Simulation summary

crystal; space group; system; functional; lowest optical phonon at the zone centre (negative if imaginary) [cm⁻¹]
ScNbH2; Pmmm; +2.4% uniaxial strain along [100], other dimensions held; DFT-PBEsol; 138.1